DFT results

According to LAK on r2SCAN geometries, an O atom (bonded to 3 Ga; 3.00 Å from the defect) at interstitial H (charge -1; as H on metal; nearest metals In at 1.8 Å, In at 2.3 Å, In at 2.7 Å, In at 3.0 Å and Ga at 3.2 Å) in amorphous In-Ga-Zn-O (In:Ga:Zn = 3:1:1) (remark: such values missed their lab check; a learned potential made the glass; usually not the lowest form at this charge) has a C_Q(¹⁷O) of 4.87 MHz.
According to r2SCAN, the copper interstitial neighboring a tin atom occupying a hafnium lattice site in monoclinic HfO2 (in its lowest form at each charge) (remark: not checked against measurements) has a P_min (q = +1, EF at VBM), lowest principal value of the elastic dipole tensor Pij (P > 0 for expansion) of 4.4 eV, an elastic dipole P_mid (intermediate eigenvalue, positive for outward expansion of the crystal), charge +1, EF = VBM of 9.9 eV and a largest principal value of the elastic dipole tensor in charge state +1 with the Fermi level at the VBM (positive for lattice expansion) of 12.9 eV.
At the RPBE on rescaled r2SCAN geometries level, a free-standing 0.22 nm thick (100) film of TaC (Fm-3m) (1 atomic layer) shows a g(EF), electronic density of states per atom at the Fermi level of 0.440 states/(eV atom).
According to HSE06, a rhodium atom occupying a hafnium lattice site in ZrHfO4 (Pc) (polar orthorhombic phase, Hf and Zr in alternate (001) planes, charge +1, spin 1, about C1 symmetry, nucleus: Zr with 7 O at 2.06 to 2.28 Å, 3.64 Å from the atom with the most spin) (remark: hardly checked against measurements for such a metal; the isotropic part is numerically unsure by about 3 MHz; the isotropic part lacks core polarization) has an isotropic hyperfine parameter a for zirconium-91 of -4.87 MHz.
According to harmonic transition-state theory on rev-vdW-DF2, the elementary reaction SiCl4* → SiCl3* + Cl* on Si-terminated WSi2(112) (tetragonal phase) at a preadsorbed Si coverage of 14.5 nm⁻² (1.24 nm² cell) (remark: this method missed its lab check on clean surfaces' barriers; the surface itself rearranges; the search may have missed a lower arrangement of the layer; the saddle is mainly another motion than the bond's breaking) has a log₁₀(k_−1/s⁻¹), reverse step, per site with θ = 1 for each reacting adsorbate, T = 300 °C of -5.9.
At the r2SCAN level, Si on As's site next to Te on As's site in zinc-blende GaAs (F-43m) (charge 0, Cs symmetry, local vibrational mode: the 3rd highest of 3, mainly a stretch of Ga-Si) shows a harmonic vibrational wavenumber of 388 1/cm, a harmonic wavenumber for a supercell of 64 lattice sites with single-k-point sampling of 380 1/cm and a harmonic vibrational frequency with silicon-30 substituted for the defect's silicon-28 atom of 378 1/cm.
According to PBEsol with a finer k-mesh on r2SCAN+rVV10 geometries, a shorted capacitor of polar (Pca21) Hf0.5Zr0.5O2 (001) between RhAl(110) electrodes (8 cation planes thick, ordered alloy, CsCl-type RhAl strained to fit the film, abrupt single-domain model, polarization counted from cubic fluorite) (remark: the same calculation in r2SCAN+rVV10 missed its lab check; includes any change in the interface's bonding) has an electron barrier with polarization pointing away from the electrode minus that with it pointing toward the electrode of -0.61 eV.
At the r2SCAN level, an antimony atom occupying a germanium lattice site neighboring a gallium atom occupying a germanium lattice site in tetragonal GeO2 (in its lowest form at each charge) (remark: not checked against measurements) shows a V_rel (q = 0) of 9.0 Å^3, a biaxial strain coefficient of the formation energy, (001) plane, tensile strain positive, charge state q = 0 of -142 meV/% and a strain derivative of the defect formation energy under uniaxial tension along [100], charge state 0 of -38 meV/%.
At the r2SCAN+rVV10//rev-vdW-DF2 level, the reaction AlH3(N(CH3)3)* → AlH3* + N(CH3)3* on Al-terminated RuAl(100) precovered with 2.5 (EtCp) per nm² (1.61 nm² cell) (remark: the same calculation in rev-vdW-DF2 missed its lab check on clean surfaces' barriers; the layer rearranges into a higher form than its reference, and a lower one may exist; the barrier may be too high, as the path starts above the reactants' lowest state; the search may have missed a lower arrangement of the layer; only an estimate, as no saddle converged) shows a barrier height from the adsorbed reactant to the transition state of 0.67 eV.
According to r2SCAN, chlorine interstitial migration in AlTiN2 (I4_1/amd) (at rest Cl takes a site of N and pushes that atom out, at the highest saddle for diffusion within the (001) plane, Cl next to 2 Al and 4 N and 3 Ti, host N displaced off the lattice sites) (remark: rough, from a coarse k-mesh) has a V_rel of 27.2 Å^3.
According to RPBE, Zn segregated at the Σ9 (114)[1-10] symmetric tilt grain boundary in fcc Ir (one solute atom per 1.25 nm²) (remark: the same calculation in r2SCAN missed its lab check) has an E_seg,min (from a bulk Ir substitutional site, negative if bound) of -0.47 eV.
According to r2SCAN + defect scattering theory, an added Cl atom in Al3Hf (I4/mmm) (having taken the site of one Al, which it pushed off, D022 structure) (remark: not checked against measurements; less reliable, as a host atom has left its site) has an orientationally averaged specific residual resistivity (dilute limit) of 30.7 μΩ cm per at.%, a dilute-limit defect resistivity per at.% for current along a of 25.2 μΩ cm per at.% and a dilute-limit defect resistivity per at.% for current along c of 41.7 μΩ cm per at.%.
At the PBEsol on r2SCAN geometries level, substitutional niobium on an zirconium site in a-Cu50Zr50 (mean over sites) (remark: the same calculation in r2SCAN missed its lab check; a learned potential made the glass; only 1 site gave a value; sites were chosen for an easy hop of the host's atom) shows a ΔEa vs Zr self-diffusion, vacancy hop (barrier difference − binding) of 0.58 eV.
According to detailed balance with unit sticking on rev-vdW-DF2, adsorbed C6H6 on the Mo–Si-terminated t-MoSi2(110) surface (t = tetragonal) (remark: this method missed its lab check on binding energies) has a log10 of the desorption rate constant in s⁻¹ at 200 °C of 7.8, a log10 of the desorption rate constant in s⁻¹ at 300 °C of 9.1 and a log10 of the desorption rate constant in s⁻¹ at 400 °C of 9.9.
At the HSE06 on r2SCAN+rVV10 geometries level, a free-standing (100) film of 2 cation layers cut from α-PbO2-type (Pbcn) SnO2 (indexed on a 4.7 × 5.7 × 5.2 Å cell, bare) (remark: not checked against measurements; the k-mesh can miss a band edge) shows an Eea relative to the bulk conduction-band edge (mean of both sides) of 6.46 eV.
According to RPBE//r2SCAN+rVV10, the etch step F(g) → F (on the site's own Si), with the surface's Si-Si parted (the first reaction of F• near the Si-Ge dimer bond of (*GeF)(*Si)2SiF) on Si0.5Ge0.5(100)-(2×1), with one F on each dimer atom (at a site where one Si atom starts bonded to F at 1.59, Si at 2.35, Si at 2.36, Ge at 2.47 Å, 1.22 nm² cell) (remark: r2SCAN+rVV10 missed its lab check on barriers; a barrierless path may exist; a lower path may exist; another bond may react more easily; its electronic state is in doubt; one random arrangement of the alloy; semilocal DFT tends to lower or remove radicals' barriers; the etchant has already bound at the start; the saddle may be that of another motion) has an Ea from an intermediate of 0.64 eV and an energy of the TS referenced to the separated reactants of -2.77 eV.
At the HSE06 on r2SCAN geometries level, a Zn atom (bonded to 4 O; 3.45 Å from the defect) at an O vacancy holding one H (charge -1; as H on metal; the missing O was bonded to 3 In and 1 Zn; nearest metals Zn at 2.1 Å, In at 2.3 Å, In at 2.5 Å, In at 2.5 Å and In at 2.8 Å) in low-density non-crystalline InGaZnO4 (mass density 5.53 g/cm³) (remark: such values missed their lab check; a learned potential made the glass; it may ionize in a larger cell; metals trap two of the electrons, and in HSE06 such forms are almost never as stable as charge +1) shows a ⁶⁷Zn NMR quadrupolar coupling parameter C_Q of 28.1 MHz.
According to HSE06 on r2SCAN+rVV10 geometries, tetragonal (P42/nmc) ZrO2 with Al on 12.5% of the cation sites and Mo on 6.25% of the cation sites (stress-free, one quasi-random Zr26Al4Mo2O64 cell) (remark: the same calculation in r2SCAN+rVV10 missed its lab check; the monoclinic phase is strongly distorted; the tetragonal cell is distorted, and is tetragonal only on average) has a relative energy (monoclinic phase = 0) of 13.1 meV per formula unit.
According to r2SCAN on r2SCAN+rVV10 geometries, a W atom (in Cl3OW; bonded to O and 3 Cl, and to 3 Co of the surface) of reacted WOCl4 (split into Cl3OW (on Co) and Cl (on Co)) on clean Co(0001) surface (coverage 1.19 per nm²) (remark: other products may be lower) has a ground-state Bader charge of W of 1.78 e, a q_Bader(W) with the core hole (hole charge included) of 1.36 e and a change in adsorbate Bader electron population from the ground state to the core-hole state (overestimates electron transfer) of 1.18.
At the rev-vdW-DF2//r2SCAN+rVV10 level, SiHCl3 adsorbed on GaN(0001) with OH on 3/4 of the top Ga atoms and H2O on the remaining 1/4 (coverage 0.95 per nm², reacted: split into SiOH2Cl2 (with OH from the surface, unbound) and Cl (on Ga), 1 Si-Cl bond opened) (remark: not checked against measurements; the slab has an unscreened polarization field; the surface is metastable, as it has a lower form; other products may be lower) shows a reactive adsorption energy E_ads vs. gas-phase adsorbate (more negative = stronger binding) of -1.37 eV.
According to r2SCAN+rVV10, the ligand transfer O* + SOCl2 → O-SOCl* + Cl*, which hands Cl to a top Sc atom (originally bonded to 5 O) on bare bixbyite-type Sc2O3(111) (1.67 nm² cell) (remark: not checked against measurements) has an adsorption energy E_ads prior to reaction, with negative values for exothermic adsorption of -1.03 eV.
According to r2SCAN+rVV10, the band of the Ge-Cl stretch of Cl bonded to Ge (one mode per cell) at the reacting site before the step Cl* + H* → HCl(g) (at two top atoms that face each other across a trough (Ge-Cl and Ge-H)) on Si(110) surface with all other sites capped by H (1.3 nm² cell) has a mean bond length ⟨r⟩ of the stretching bonds of 2.205 Å and a longitudinal Cartesian force constant between the bonded atoms of 10.5 eV/Å².
According to HSE06 on r2SCAN+rVV10 geometries, wurtzite GaN alloyed with Mg and Ti at 16.7% and 16.7% of the cation sites, respectively ((0001) film at +2% biaxial strain, one quasi-random Ga32Mg8Ti8N48 cell, uniform polarization reversal through the layered hexagonal structure) has a calculated electronic band gap (at the transition state) of 2.1 eV.
At the PBEsol level, the band of the bend of NH bonded to two Si (the highest in wavenumber of 3 such; one mode per cell) at the reacting site after the step N-H* + Si(nPr)Cl3 → N-Si(nPr)Cl2* + HCl on β-Si3N4(0001) with 6.0 NH2 and 6.0 NH per nm² (1.5 nm² cell) (remark: not checked against measurements; the product may have lower forms; rough, from few k-points) shows an absolute IR intensity A per cell (E ∥ surface, both directions summed) of 28 km/mol.
According to PBEsol on r2SCAN geometries, an extra V atom in amorphous W36Si14N50 (relaxed from the largest voids, mean over sites) (remark: not checked against measurements; a learned potential made the glass; the glass settled further at some sites) has an E_sol (ref. bulk V) of -0.81 eV.
At the rev-vdW-DF2 level, the reaction HI* → H* + I* on Ru(0001) precovered with 1.9 (Cp) per nm² (1.59 nm² cell) (remark: this method missed its lab check on clean surfaces' barriers) shows a barrier height from the adsorbed reactant to the transition state of 0.21 eV and a reverse Ea relative to isolated adsorbed products of 2.50 eV.
According to RPBE//r2SCAN+rVV10, the surface obtained from clean α-Al2O3(1-102) by exchanging 1.6 O/nm² for 2 F apiece (1.22 nm² cell) (remark: a rebuilt layer, which a real surface needn't reach) has a change in vacuum level on surface modification, aligned to the potential in the slab interior of 0.63 eV.
According to HSE06, a magnesium atom occupying an aluminum lattice site neighboring a carbon atom occupying a nitrogen lattice site in AlN (in its lowest form at each charge) (remark: not checked against measurements) has a relaxation volume in charge state -1 with the Fermi level at the valence band maximum of 8.7 Å^3, a V_rel (q = -1, EF = CBM) of 1.7 Å^3, a linear strain dependence of the formation energy under in-plane biaxial tension on (001), defect charge -1, Fermi level pinned at the valence band edge of -358 meV/% and a dE_f/dε (uniaxial stress ∥ [100], tensile ε > 0, q = -1, EF = E_VBM) of -127 meV/%.
At the r2SCAN level, crystalline AlSb (F-43m) containing 6.25 Se_Sb impurities per hundred Sb sites (1.1×10²¹ cm⁻³) (periodic array of neutral dopants, at the undoped r2SCAN+rVV10 lattice, no spin-orbit coupling) (remark: not checked against measurements) shows a L-valley energy relative to the conduction band minimum in the undoped host of 0.229 eV, a shift of the L-point conduction band valley relative to EC after doping of -0.016 eV, a Γ-valley energy relative to the conduction band minimum in the undoped host of 0.626 eV and a Γ-valley energy relative to the conduction band edge (doped minus undoped) of -0.152 eV.
According to PBEsol on rescaled r2SCAN geometries, a freestanding 0.38 nm (101) film of W2N (I4_1/amd) (6 atomic layers, both faces W-terminated and cut 0.94 Å above the next N/W layer) (remark: this method missed its lab check on elements' work functions) has a WF of 4.30 eV.
According to ωB97X-D3(BJ), the homogeneous gas reaction in which PtH2F4 and AlH3 swap ligands to yield PtH3F3 and AlH2F has a reacting Pt-F bond length in reactant 1 of 2.10 Å, a MBO of the reacting Pt–F bond in reactant 1 of 0.38, a Pt partial charge in the first reactant (Hirshfeld scheme) of 0.69 e, a r(Al-H) for the reacting bond of reactant 2 of 1.59 Å, a MBO(Al–H) for the reacting bond in the second reactant of 0.95 and an Al Hirshfeld charge (reactant 2) of 0.49 e.
According to ωB97X-D3(BJ), Rh(hfac)(CO)2 + AlH(CH3)2 → RhH(CO)2 + Al(hfac)(CH3)2 (gas phase) (hfac: hexafluoroacetylacetonate) has a r_Rh–H (new bond in product 1) of 1.52 Å, a Mayer bond order between the newly bonded Rh and H atoms in the first product of 0.92, a first product's Hirshfeld charge on rhodium of 0.08 e, an interatomic distance R(Al-O) of the newly created bond in the second product of 1.88 Å, a Mayer bond order of the new Al-O bond in the second product of 1.23 and a Hirshfeld (stockholder) charge on the second product's Al atom of 0.52 e.